DFT results

Pd9PtAl4 (P1), near configuration / HSE06 (remark: doubtful: it includes the strain energy of another functional's geometry) / interaction energy of the pair (negative for attraction): 0.171 eV
Hf15Te10Br2 (Cm), near configuration / PBEsol (remark: doubtful) / interaction energy of the pair (negative for attraction): 0.038 eV
NbNi17 (P-6m2), far configuration / PET-OMat-S (machine-learned potential) / interaction energy of the pair (negative for attraction): -0.237 eV
Ta7Nb7V7C12P2 (R3), far pair / PBEsol (remark: doubtful: the reference from which the result counts may be unsound) / interaction energy of the pair (negative for attraction): -0.634 eV
Ge23Se (P1), close pair / GFN1-xTB (tight binding) (remark: doubtful: the cells may differ in a second way, such as a distortion that only some of them made, so their differences needn't come from the stated change) / interaction energy of the pair (negative for attraction): -1.413 eV
Zn4NiP7 (P1), far configuration / HSE06 (remark: doubtful: it includes the strain energy of another functional's geometry) / interaction energy of the pair (negative for attraction): -1.434 eV
Mg7CuSi4 (Pm), far pair / mBEEF (remark: doubtful: it includes the strain energy of another functional's geometry) / interaction energy of the pair (negative for attraction): -0.050 eV
Zn11CdS2Se10 (P1), intermediate pair / HISS (remark: doubtful: it includes the strain energy of another functional's geometry) / interaction energy of the pair (negative for attraction): -0.106 eV
LaMo11Ir4 (Immm), close pair / r²SCAN+SOC (remark: doubtful: it includes the strain energy of another functional's geometry) / interaction energy of the pair (negative for attraction): -0.750 eV
Ta2PTe7I2 (P1), near configuration / OFR2 (remark: doubtful: it includes the strain energy of another functional's geometry) / interaction energy of the pair (negative for attraction): -0.536 eV
HfMo11Ge4 (C2), middle pair / PET-OMAD-S (machine-learned potential) / interaction energy of the pair (negative for attraction): 0.081 eV
K3Cd3OCl8 (P1), near configuration / HSE06 (remark: doubtful: it includes the strain energy of another functional's geometry) / interaction energy of the pair (negative for attraction): 0.620 eV
Li6Nb2PO6 (P1), close pair / BEEF-vdW (remark: doubtful: it includes the strain energy of another functional's geometry) / interaction energy of the pair (negative for attraction): -0.010 eV
Y3Ta6ON11 (Amm2), near configuration / HISS (remark: doubtful: it includes the strain energy of another functional's geometry) / interaction energy of the pair (negative for attraction): 0.133 eV
Y9ZrIn6 (P1), far configuration / HSE06 (remark: doubtful: it includes the strain energy of another functional's geometry) / interaction energy of the pair (negative for attraction): 0.655 eV
Cr15Sb (Immm), near configuration / r²SCAN+rVV10 (remark: doubtful: it includes the strain energy of another functional's geometry) / interaction energy of the pair (negative for attraction): 0.805 eV
Ge7SbSi16 (Pm), intermediate pair / GFN1-xTB (tight binding) / interaction energy of the pair (negative for attraction): 0.099 eV
Ti8Ta2Al4C5Cl (Pm), near configuration / r2SCAN (remark: doubtful) / interaction energy of the pair (negative for attraction): 0.135 eV
Pb6Sn2Se2AsTe5 (R3m), middle pair / r2SCAN (remark: doubtful: the cell, or its vacuum, may be too small for this result) / interaction energy of the pair (negative for attraction): 0.188 eV
Mg3Cd3Hg9P2Te13 (P1), far configuration / PBEsol (remark: doubtful) / interaction energy of the pair (negative for attraction): -0.315 eV
Pt3Pd3S11Cl (C2/m), middle pair / HSE06+D3(BJ) (remark: doubtful: it includes the strain energy of another functional's geometry) / interaction energy of the pair (negative for attraction): 0.535 eV
Zr5ScNbRh5 (P1), near configuration / SG4 (remark: doubtful: it includes the strain energy of another functional's geometry) / interaction energy of the pair (negative for attraction): -0.112 eV
Pd7SeTe8 (P3m1), near configuration / PET-OMat-S (machine-learned potential) / interaction energy of the pair (negative for attraction): -0.101 eV
Nb6CS7 (P1), near configuration / r2SCAN (remark: doubtful: the reference from which the result counts may be unsound) / interaction energy of the pair (negative for attraction): -1.236 eV